Computed values

ωB97M-V//ωB97X-D3(BJ) run on gas-phase dissociation RhCp(vtms)(CO) → RhCp(CO) + SiMe3(vinyl), vtms: vinyltrimethylsilane (remark: not checked against measurements; a ground state's spin is unsure) finished: bond dissociation energy D_0 = 1.97 eV